Simulation summary

- Hf2ON2 (P1, No. 1): r2SCAN+rVV10 formation enthalpy -2.53 eV per atom
- KBa4Sb3O (I4/mcm), neutral Ba vacancy: r2SCAN+rVV10 vacancy-induced change in total magnetic moment 1.92 Bohr magnetons
- Sc6NiTe2 (P-62m), (10-10) surface: r2SCAN adsorption energy of intact CH4 (r²SCAN) -0.11 eV
- natalyite (NaVSi2O6): r2SCAN+U formation enthalpy -2.88 eV per atom
- monoclinic lanthanum tantalate: r2SCAN shear modulus G 60 GPa, tensile modulus 157 GPa
- lithium aluminum disulfide (LiAlS2) (I-42d, No. 122): r2SCAN formation enthalpy -1.47 eV per atom
- Dy3Y2S7 (C2/m): r2SCAN (remark: 4f moments left out) total magnetic moment per atom 0.00 μ_B/atom
- CeMg2Rh3 (P-3m1, No. 164): r2SCAN bulk modulus 125 GPa
- Sc4GeSe3 (I4/mmm, No. 139): r2SCAN bulk modulus 85 GPa
- indium tantalate (InTaO4) (C2/c, No. 15), (010) surface plane: r2SCAN semilocal EA 4.52 eV, ionisation energy I at the semilocal level 8.05 eV
- Dy3Lu2Se7 (C2/m, No. 12): r2SCAN formation enthalpy -2.12 eV per atom
- CsHf4S8 (R-3m): r2SCAN+rVV10 volume per atom 29.6 Å³ per atom
- Ti4Zn3Ga (Pmmm): PBEsol total magnetic moment per atom 0.00 μ_B/atom
- HfZnAl (Cmmm, No. 65): r2SCAN bulk modulus 113 GPa
- strontium nickel molybdate (Sr2NiMoO6) (I4/m, No. 87): r2SCAN+U, for its lowest face surface energy 1.10 J m-2, E_vac − E_VBM for this surface 5.85 eV
- Ba15SrZr12Ti4O48 (11-1) surface (Cm, No. 8): r2SCAN (remark: may be polar) surface energy γ 1.16 J m-2